Simulation summary

Q: What does HSE06 on r²SCAN geometries give for an In atom (neighbours O at 2.09, 2.10, 2.11, 2.24, 2.30 and 2.31 Å; nearest metal Zn at 2.98 Å; 4.73 Å from the defect) at an O vacancy (charge +1; the missing O was bonded to 4 Zn; nearest metals Zn at 1.8 Å, Zn at 2.1 Å, Zn at 2.7 Å, Zn at 2.8 Å and Ga at 3.5 Å) in non-crystalline In–Ga–Zn oxide with [In]:[Ga]:[Zn] = 1:3:6 (remark: not checked against measurements; a learned potential made the glass; this method's Ga and In couplings were 30 to 70% too small in two measured radicals; the isotropic part lacks core polarization; this form is never the stable one in HSE06)?
A: The ¹¹⁵In isotropic hyperfine coupling constant is 41.3 MHz, the ¹¹⁵In A-tensor principal value (smallest by absolute value) is 40.7 MHz, the A$_{mid}$(¹¹⁵In) (hyperfine principal value of intermediate magnitude) is 40.8 MHz and the ¹¹⁵In hyperfine coupling tensor principal component (largest in magnitude) is 42.6 MHz.

Task: estimate the LAK on r²SCAN geometries result for an In atom (neighbours O at 2.08, 2.08, 2.09, 2.17 and 2.19 Å; nearest metal Ga at 3.23 Å; 5.86 Å from the defect) at an O vacancy holding one H (charge 0; as H on metal; the missing O was bonded to 1 In and 2 Ga; nearest metals Ga at 1.8 Å, In at 2.1 Å, Ga at 2.7 Å, Ga at 3.5 Å and Ga at 3.6 Å) in amorphous In-Ga-O with In:Ga = 1:5 (remark: not checked against measurements; a learned potential made the glass; it may ionize in a larger cell; the isotropic part lacks core polarization; this form is never the stable one in HSE06).
Answer: ¹¹⁵In isotropic hyperfine coupling constant 169 MHz, ¹¹⁵In A-tensor principal value (smallest by absolute value) 168 MHz, A$_{mid}$(¹¹⁵In) (hyperfine principal value of intermediate magnitude) 168 MHz and ¹¹⁵In hyperfine coupling tensor principal component (largest in magnitude) 172 MHz

Task: estimate the HSE06 on r²SCAN geometries result for an In atom (neighbours O at 2.09, 2.16, 2.18, 2.24 and 2.34 Å; H at 2.20 Å; nearest metal Zn at 2.91 Å; 2.09 Å from the defect) at an O vacancy holding one H (charge 0; as H on metal; the missing O was bonded to 1 In, 1 Ga and 2 Zn; nearest metals Zn at 1.9 Å, Ga at 2.0 Å, In at 2.1 Å, Zn at 2.3 Å and Zn at 3.4 Å) in non-crystalline In–Ga–Zn oxide with [In]:[Ga]:[Zn] = 1:1:2 (remark: not checked against measurements; a learned potential made the glass; it may ionize in a larger cell; this method's Ga and In couplings were 30 to 70% too small in two measured radicals; the isotropic part lacks core polarization; this form is never the stable one in HSE06).
Answer: ¹¹⁵In isotropic hyperfine coupling constant 91.0 MHz, ¹¹⁵In A-tensor principal value (smallest by absolute value) 88.0 MHz, A$_{mid}$(¹¹⁵In) (hyperfine principal value of intermediate magnitude) 89.0 MHz and ¹¹⁵In hyperfine coupling tensor principal component (largest in magnitude) 96.0 MHz

Q: What does HSE06 on r²SCAN geometries give for an In atom (neighbours O at 2.00, 2.05, 2.06 and 2.07 Å; nearest metal Zn at 2.79 Å; 4.63 Å from the defect) at an O vacancy (charge +1; the missing O was bonded to 2 In and 2 Zn; nearest metals In at 2.0 Å, Zn at 2.1 Å, Zn at 2.3 Å, In at 2.8 Å and Zn at 3.2 Å) in amorphous In-Ga-Zn oxide (In:Ga:Zn = 1:3:2) (remark: not checked against measurements; a learned potential made the glass; this method's Ga and In couplings were 30 to 70% too small in two measured radicals; the isotropic part lacks core polarization; this form is never the stable one in HSE06)?
A: The ¹¹⁵In isotropic hyperfine coupling constant is 40.6 MHz, the ¹¹⁵In A-tensor principal value (smallest by absolute value) is 39.1 MHz, the A$_{mid}$(¹¹⁵In) (hyperfine principal value of intermediate magnitude) is 39.4 MHz and the ¹¹⁵In hyperfine coupling tensor principal component (largest in magnitude) is 43.2 MHz.

Q: What does LAK on r²SCAN geometries give for an In atom (neighbours O at 2.10, 2.14, 2.20, 2.23 and 2.25 Å; nearest metal In at 3.07 Å; 3.64 Å from the defect) at interstitial H (charge 0; as H on metal; nearest metals Zn at 1.7 Å, Zn at 2.4 Å, In at 2.8 Å, In at 3.1 Å and Zn at 3.2 Å) in amorphous In-Zn-O with In:Zn = 2:1 (remark: a learned potential made the glass; the structure isn't a minimum in HSE06; the isotropic part lacks core polarization; this form is never the stable one in HSE06)?
A: The ¹¹⁵In isotropic hyperfine coupling constant is -38.8 MHz, the ¹¹⁵In A-tensor principal value (smallest by absolute value) is -36.4 MHz, the A$_{mid}$(¹¹⁵In) (hyperfine principal value of intermediate magnitude) is -39.4 MHz and the ¹¹⁵In hyperfine coupling tensor principal component (largest in magnitude) is -40.5 MHz.

Task: estimate the DFT-r2SCAN result for an In atom (neighbours O at 2.04, 2.09 and 2.30 Å; nearest metal Zn at 3.12 Å; 2.88 Å from the defect) with the most spin in its sphere at an O vacancy holding one H (charge 0; as H on metal; the missing O was bonded to 1 In, 1 Ga and 2 Zn; nearest metals Ga at 1.9 Å, Zn at 2.4 Å, Zn at 2.5 Å, In at 2.9 Å and Ga at 3.4 Å) in amorphous phase of InGaZnO$_{4}$ (270 K/ps quench) (remark: not checked against measurements; a learned potential made the glass; this method's Ga and In couplings were 30 to 70% too small in two measured radicals; the isotropic part lacks core polarization; this form is never the stable one in HSE06).
Answer: ¹¹⁵In isotropic hyperfine coupling constant 6217 MHz, ¹¹⁵In A-tensor principal value (smallest by absolute value) 6114 MHz, A$_{mid}$(¹¹⁵In) (hyperfine principal value of intermediate magnitude) 6115 MHz and ¹¹⁵In hyperfine coupling tensor principal component (largest in magnitude) 6424 MHz

Q: What does HSE06 on r²SCAN geometries give for an In atom (neighbours O at 2.08, 2.09, 2.17, 2.23 and 2.28 Å; nearest metal Zn at 3.08 Å; 2.8 Å from the defect) at interstitial H (charge 0; as H on metal; nearest metals Zn at 1.7 Å, Zn at 1.8 Å, In at 2.8 Å, Zn at 2.9 Å and Zn at 3.3 Å) in amorphous In-Zn-O with In:Zn = 1:2 (remark: a learned potential made the glass; the structure isn't a minimum in HSE06; this method's Ga and In couplings were 30 to 70% too small in two measured radicals; the isotropic part lacks core polarization; this form is never the stable one in HSE06)?
A: The ¹¹⁵In isotropic hyperfine coupling constant is -40.8 MHz, the ¹¹⁵In A-tensor principal value (smallest by absolute value) is -39.8 MHz, the A$_{mid}$(¹¹⁵In) (hyperfine principal value of intermediate magnitude) is -40.6 MHz and the ¹¹⁵In hyperfine coupling tensor principal component (largest in magnitude) is -41.9 MHz.

Q: What does HSE06 on r²SCAN geometries give for an In atom (neighbours O at 2.18, 2.21, 2.27, 2.32, 2.34 and 2.45 Å; nearest metal Zn at 3.03 Å; 4.38 Å from the defect) at an O vacancy (charge +1; the missing O was bonded to 1 In and 2 Ga; nearest metals Ga at 1.8 Å, In at 2.0 Å, Ga at 2.2 Å, Zn at 3.4 Å and In at 3.6 Å) in non-crystalline In–Ga–Zn oxide with [In]:[Ga]:[Zn] = 2:1:1 (remark: not checked against measurements; a learned potential made the glass; this method's Ga and In couplings were 30 to 70% too small in two measured radicals; the isotropic part lacks core polarization; this form is never the stable one in HSE06)?
A: The ¹¹⁵In isotropic hyperfine coupling constant is 125 MHz, the ¹¹⁵In A-tensor principal value (smallest by absolute value) is 123 MHz, the A$_{mid}$(¹¹⁵In) (hyperfine principal value of intermediate magnitude) is 124 MHz and the ¹¹⁵In hyperfine coupling tensor principal component (largest in magnitude) is 127 MHz.

Task: estimate the DFT-r2SCAN result for an In atom (neighbours O at 2.10, 2.18, 2.19, 2.20, 2.24 and 2.35 Å; nearest metal In at 3.12 Å; 2.69 Å from the defect) at interstitial H (charge 0; as H on metal; nearest metals Zn at 1.8 Å, In at 2.0 Å, In at 2.7 Å, Zn at 2.9 Å and Zn at 3.6 Å) in non-crystalline In–Ga–Zn oxide with [In]:[Ga]:[Zn] = 5:1:3 (remark: a learned potential made the glass; the structure isn't a minimum in HSE06; this method's Ga and In couplings were 30 to 70% too small in two measured radicals; the isotropic part lacks core polarization; this form is never the stable one in HSE06).
Answer: ¹¹⁵In isotropic hyperfine coupling constant -58.1 MHz, ¹¹⁵In A-tensor principal value (smallest by absolute value) -56.8 MHz, A$_{mid}$(¹¹⁵In) (hyperfine principal value of intermediate magnitude) -58.3 MHz and ¹¹⁵In hyperfine coupling tensor principal component (largest in magnitude) -59.3 MHz

Task: estimate the HSE06 on r²SCAN geometries result for an In atom (neighbours O at 2.06, 2.08, 2.10, 2.19 and 2.27 Å; nearest metal Zn at 3.07 Å; 4.53 Å from the defect) at interstitial H (charge 0; as H on metal; nearest metals Zn at 1.7 Å, Zn at 2.1 Å, Zn at 2.8 Å, Zn at 3.0 Å and Zn at 3.1 Å) in amorphous In-Zn-O with In:Zn = 1:3 (remark: a learned potential made the glass; the structure isn't a minimum in HSE06; this method's Ga and In couplings were 30 to 70% too small in two measured radicals; the isotropic part lacks core polarization; this form is never the stable one in HSE06).
Answer: ¹¹⁵In isotropic hyperfine coupling constant -22.2 MHz, ¹¹⁵In A-tensor principal value (smallest by absolute value) -20.6 MHz, A$_{mid}$(¹¹⁵In) (hyperfine principal value of intermediate magnitude) -22.9 MHz and ¹¹⁵In hyperfine coupling tensor principal component (largest in magnitude) -23.0 MHz

Q: What does DFT-r2SCAN give for an In atom (neighbours O at 2.09, 2.10, 2.12, 2.18 and 2.36 Å; nearest metal Ga at 2.89 Å; 5.04 Å from the defect) at an O vacancy (charge +1; the missing O was bonded to 2 In and 1 Ga; nearest metals Ga at 1.9 Å, In at 2.0 Å, In at 2.7 Å, In at 3.3 Å and In at 3.5 Å) in amorphous In-Ga-O with In:Ga = 2:1 (remark: not checked against measurements; a learned potential made the glass; it may ionize in a larger cell; this method's Ga and In couplings were 30 to 70% too small in two measured radicals; the isotropic part lacks core polarization; this form is never the stable one in HSE06)?
A: The ¹¹⁵In isotropic hyperfine coupling constant is 184 MHz, the ¹¹⁵In A-tensor principal value (smallest by absolute value) is 180 MHz, the A$_{mid}$(¹¹⁵In) (hyperfine principal value of intermediate magnitude) is 181 MHz and the ¹¹⁵In hyperfine coupling tensor principal component (largest in magnitude) is 190 MHz.

Task: estimate the LAK on r²SCAN geometries result for an In atom (neighbours O at 2.06, 2.09, 2.11, 2.13 and 2.17 Å; nearest metal Ga at 2.86 Å; 4.71 Å from the defect) at an O vacancy holding one H (charge 0; as H on metal; the missing O was bonded to 1 In and 3 Zn; nearest metals Zn at 1.9 Å, Zn at 2.2 Å, In at 2.2 Å, Zn at 2.4 Å and Zn at 3.2 Å) in non-crystalline In–Ga–Zn oxide with [In]:[Ga]:[Zn] = 2:1:3 (remark: not checked against measurements; a learned potential made the glass; it may ionize in a larger cell; the isotropic part lacks core polarization; this form is never the stable one in HSE06).
Answer: ¹¹⁵In isotropic hyperfine coupling constant 102 MHz, ¹¹⁵In A-tensor principal value (smallest by absolute value) 98.0 MHz, A$_{mid}$(¹¹⁵In) (hyperfine principal value of intermediate magnitude) 98.0 MHz and ¹¹⁵In hyperfine coupling tensor principal component (largest in magnitude) 110 MHz

Task: estimate the LAK on r²SCAN geometries result for an In atom (neighbours O at 2.07, 2.12, 2.15, 2.20 and 2.34 Å; nearest metal Ga at 2.93 Å; 2.23 Å from the defect) at an O vacancy (charge +1; the missing O was bonded to 3 In and 1 Ga; nearest metals In at 2.1 Å, In at 2.2 Å, In at 2.5 Å, Ga at 3.2 Å and Ga at 3.2 Å) in amorphous In-Ga-O with In:Ga = 1:1 (remark: not checked against measurements; a learned potential made the glass; the isotropic part lacks core polarization; this form is never the stable one in HSE06).
Answer: ¹¹⁵In isotropic hyperfine coupling constant 737 MHz, ¹¹⁵In A-tensor principal value (smallest by absolute value) 706 MHz, A$_{mid}$(¹¹⁵In) (hyperfine principal value of intermediate magnitude) 710 MHz and ¹¹⁵In hyperfine coupling tensor principal component (largest in magnitude) 796 MHz

Q: What does DFT-r2SCAN give for an In atom (neighbours O at 2.03, 2.06, 2.10 and 2.16 Å; nearest metal Ga at 3.19 Å; 4.99 Å from the defect) at an O vacancy (charge +1; the missing O was bonded to 1 In and 2 Ga; nearest metals In at 1.9 Å, Ga at 1.9 Å, Ga at 2.3 Å, Ga at 3.1 Å and Ga at 3.7 Å) in amorphous In-Ga-O with In:Ga = 1:2 (remark: not checked against measurements; a learned potential made the glass; this method's Ga and In couplings were 30 to 70% too small in two measured radicals; the isotropic part lacks core polarization; this form is never the stable one in HSE06)?
A: The ¹¹⁵In isotropic hyperfine coupling constant is 113 MHz, the ¹¹⁵In A-tensor principal value (smallest by absolute value) is 109 MHz, the A$_{mid}$(¹¹⁵In) (hyperfine principal value of intermediate magnitude) is 109 MHz and the ¹¹⁵In hyperfine coupling tensor principal component (largest in magnitude) is 122 MHz.

Task: estimate the DFT-r2SCAN result for an In atom (neighbours O at 2.07, 2.09, 2.10, 2.19, 2.27 and 2.52 Å; nearest metal Zn at 3.03 Å; 4.99 Å from the defect) at an O vacancy (charge +1; the missing O was bonded to 1 In, 1 Ga and 2 Zn; nearest metals Ga at 1.7 Å, Zn at 2.3 Å, In at 2.4 Å, Zn at 2.5 Å and Zn at 3.3 Å) in non-crystalline In–Ga–Zn oxide with [In]:[Ga]:[Zn] = 4:1:1 (remark: not checked against measurements; a learned potential made the glass; it may ionize in a larger cell; this method's Ga and In couplings were 30 to 70% too small in two measured radicals; the isotropic part lacks core polarization; this form is never the stable one in HSE06).
Answer: ¹¹⁵In isotropic hyperfine coupling constant 156 MHz, ¹¹⁵In A-tensor principal value (smallest by absolute value) 152 MHz, A$_{mid}$(¹¹⁵In) (hyperfine principal value of intermediate magnitude) 152 MHz and ¹¹⁵In hyperfine coupling tensor principal component (largest in magnitude) 163 MHz

Q: What does LAK on r²SCAN geometries give for an In atom (neighbours O at 2.05, 2.07, 2.11, 2.18, 2.58 and 2.58 Å; nearest metal In at 3.32 Å; 3.31 Å from the defect) at interstitial H (charge 0; as H on metal; nearest metals Zn at 1.7 Å, Zn at 2.3 Å, Ga at 2.9 Å, Ga at 3.2 Å and Ga at 3.3 Å) in non-crystalline In–Ga–Zn oxide with [In]:[Ga]:[Zn] = 3:2:1 (remark: a learned potential made the glass; the structure isn't a minimum in HSE06; the isotropic part lacks core polarization; this form is never the stable one in HSE06)?
A: The ¹¹⁵In isotropic hyperfine coupling constant is -24.7 MHz, the ¹¹⁵In A-tensor principal value (smallest by absolute value) is -24.0 MHz, the A$_{mid}$(¹¹⁵In) (hyperfine principal value of intermediate magnitude) is -24.3 MHz and the ¹¹⁵In hyperfine coupling tensor principal component (largest in magnitude) is -25.8 MHz.

Task: estimate the HSE06 on r²SCAN geometries result for an In atom (neighbours O at 2.06, 2.17, 2.25 and 2.25 Å; nearest metal Zn at 2.94 Å; 3.85 Å from the defect) with the most spin in its sphere at an O vacancy holding one H (charge 0; as H on metal; the missing O was bonded to 1 In and 2 Ga; nearest metals In at 2.0 Å, Zn at 2.2 Å, In at 3.1 Å, Ga at 3.2 Å and Ga at 3.2 Å) in amorphous In-Ga-Zn oxide (In:Ga:Zn = 2:3:1) (remark: not checked against measurements; a learned potential made the glass; this method's Ga and In couplings were 30 to 70% too small in two measured radicals; the isotropic part lacks core polarization; this form is never the stable one in HSE06).
Answer: ¹¹⁵In isotropic hyperfine coupling constant 4584 MHz, ¹¹⁵In A-tensor principal value (smallest by absolute value) 4489 MHz, A$_{mid}$(¹¹⁵In) (hyperfine principal value of intermediate magnitude) 4490 MHz and ¹¹⁵In hyperfine coupling tensor principal component (largest in magnitude) 4773 MHz

Task: estimate the LAK on r²SCAN geometries result for an In atom (neighbours O at 2.09, 2.11, 2.15, 2.17 and 2.23 Å; nearest metal Ga at 3.09 Å; 3.63 Å from the defect) at interstitial H (charge 0; as H on metal; nearest metals Zn at 1.7 Å, In at 2.4 Å, Zn at 3.0 Å, In at 3.2 Å and Zn at 3.2 Å) in non-crystalline In–Ga–Zn oxide with [In]:[Ga]:[Zn] = 4:2:3 (remark: a learned potential made the glass; the structure isn't a minimum in HSE06; the isotropic part lacks core polarization; this form is never the stable one in HSE06).
Answer: ¹¹⁵In isotropic hyperfine coupling constant -46.1 MHz, ¹¹⁵In A-tensor principal value (smallest by absolute value) -43.9 MHz, A$_{mid}$(¹¹⁵In) (hyperfine principal value of intermediate magnitude) -46.9 MHz and ¹¹⁵In hyperfine coupling tensor principal component (largest in magnitude) -47.6 MHz

Task: estimate the HSE06 on r²SCAN geometries result for an In atom (neighbours O at 2.05, 2.09, 2.21, 2.23 and 2.35 Å; nearest metal Ga at 2.97 Å; 5.24 Å from the defect) at an O vacancy holding one H (charge 0; as H on metal; the missing O was bonded to 1 In, 2 Ga and 1 Zn; nearest metals Ga at 1.7 Å, In at 1.8 Å, Ga at 2.1 Å, Zn at 2.6 Å and Zn at 3.6 Å) in non-crystalline In–Ga–Zn oxide with [In]:[Ga]:[Zn] = 1:2:1 (remark: not checked against measurements; a learned potential made the glass; this method's Ga and In couplings were 30 to 70% too small in two measured radicals; the isotropic part lacks core polarization; this form is never the stable one in HSE06).
Answer: ¹¹⁵In isotropic hyperfine coupling constant 143 MHz, ¹¹⁵In A-tensor principal value (smallest by absolute value) 140 MHz, A$_{mid}$(¹¹⁵In) (hyperfine principal value of intermediate magnitude) 140 MHz and ¹¹⁵In hyperfine coupling tensor principal component (largest in magnitude) 149 MHz

Task: estimate the LAK on r²SCAN geometries result for an In atom (neighbours O at 2.05, 2.12, 2.13, 2.14 and 2.20 Å; nearest metal In at 3.12 Å; 2.82 Å from the defect) at an O vacancy (charge +1; the missing O was bonded to 3 In; nearest metals In at 2.1 Å, In at 2.3 Å, In at 2.4 Å, In at 2.8 Å and Ga at 3.7 Å) in amorphous In-Ga-O with In:Ga = 3:1 (remark: not checked against measurements; a learned potential made the glass; it may ionize in a larger cell; the isotropic part lacks core polarization; this form is never the stable one in HSE06).
Answer: ¹¹⁵In isotropic hyperfine coupling constant 122 MHz, ¹¹⁵In A-tensor principal value (smallest by absolute value) 119 MHz, A$_{mid}$(¹¹⁵In) (hyperfine principal value of intermediate magnitude) 121 MHz and ¹¹⁵In hyperfine coupling tensor principal component (largest in magnitude) 127 MHz

Q: What does HSE06 on r²SCAN geometries give for an In atom (neighbours O at 2.11, 2.18, 2.21, 2.21, 2.22 and 2.53 Å; nearest metal Zn at 2.91 Å; 3.64 Å from the defect) at an O vacancy holding one H (charge 0; as H on metal; the missing O was bonded to 2 In and 2 Zn; nearest metals In at 1.9 Å, In at 2.2 Å, Zn at 2.3 Å, Zn at 2.5 Å and In at 3.5 Å) in non-crystalline In–Ga–Zn oxide with [In]:[Ga]:[Zn] = 1:1:4 (remark: not checked against measurements; a learned potential made the glass; it may ionize in a larger cell; this method's Ga and In couplings were 30 to 70% too small in two measured radicals; the isotropic part lacks core polarization; this form is never the stable one in HSE06)?
A: The ¹¹⁵In isotropic hyperfine coupling constant is 39.2 MHz, the ¹¹⁵In A-tensor principal value (smallest by absolute value) is 37.9 MHz, the A$_{mid}$(¹¹⁵In) (hyperfine principal value of intermediate magnitude) is 38.2 MHz and the ¹¹⁵In hyperfine coupling tensor principal component (largest in magnitude) is 41.5 MHz.

Q: What does LAK on r²SCAN geometries give for an In atom (neighbours O at 2.05, 2.07, 2.14 and 2.53 Å; nearest metal Ga at 2.83 Å; 1.96 Å from the defect) with the most spin in its sphere at an O vacancy (charge +1; the missing O was bonded to 2 In and 1 Ga; nearest metals Ga at 1.6 Å, In at 2.0 Å, Zn at 3.2 Å, Zn at 3.3 Å and In at 3.3 Å) in non-crystalline In–Ga–Zn oxide with [In]:[Ga]:[Zn] = 5:1:6 (remark: not checked against measurements; a learned potential made the glass; the isotropic part lacks core polarization; this form is never the stable one in HSE06)?
A: The ¹¹⁵In isotropic hyperfine coupling constant is 1428 MHz, the ¹¹⁵In A-tensor principal value (smallest by absolute value) is 1332 MHz, the A$_{mid}$(¹¹⁵In) (hyperfine principal value of intermediate magnitude) is 1338 MHz and the ¹¹⁵In hyperfine coupling tensor principal component (largest in magnitude) is 1614 MHz.

Task: estimate the HSE06 on r²SCAN geometries result for an In atom (neighbours O at 2.04, 2.07, 2.07, 2.19 and 2.39 Å; nearest metal Ga at 2.89 Å; 4.41 Å from the defect) at an O vacancy holding two H (charge +1; as two H on metals; the missing O was bonded to 2 In, 1 Ga and 1 Zn; nearest metals In at 2.1 Å, In at 2.1 Å, Ga at 2.3 Å, Zn at 2.8 Å and Ga at 3.3 Å) in non-crystalline In–Ga–Zn oxide with [In]:[Ga]:[Zn] = 3:1:2 (remark: a learned potential made the glass; this method's Ga and In couplings were 30 to 70% too small in two measured radicals; the isotropic part lacks core polarization; this form is never the stable one in HSE06).
Answer: ¹¹⁵In isotropic hyperfine coupling constant 47.3 MHz, ¹¹⁵In A-tensor principal value (smallest by absolute value) 42.5 MHz, A$_{mid}$(¹¹⁵In) (hyperfine principal value of intermediate magnitude) 42.7 MHz and ¹¹⁵In hyperfine coupling tensor principal component (largest in magnitude) 56.7 MHz

Q: What does HSE06 on r²SCAN geometries give for an In atom (neighbours O at 2.08, 2.11, 2.17, 2.21, 2.28 and 2.47 Å; nearest metal Zn at 3.15 Å; 5.01 Å from the defect) at an O vacancy (charge +1; the missing O was bonded to 3 Ga; nearest metals Ga at 1.7 Å, Ga at 2.0 Å, Ga at 2.1 Å, Ga at 2.8 Å and Ga at 3.4 Å) in non-crystalline In–Ga–Zn oxide with [In]:[Ga]:[Zn] = 1:4:1 (remark: not checked against measurements; a learned potential made the glass; this method's Ga and In couplings were 30 to 70% too small in two measured radicals; the isotropic part lacks core polarization; this form is never the stable one in HSE06)?
A: The ¹¹⁵In isotropic hyperfine coupling constant is 157 MHz, the ¹¹⁵In A-tensor principal value (smallest by absolute value) is 154 MHz, the A$_{mid}$(¹¹⁵In) (hyperfine principal value of intermediate magnitude) is 154 MHz and the ¹¹⁵In hyperfine coupling tensor principal component (largest in magnitude) is 163 MHz.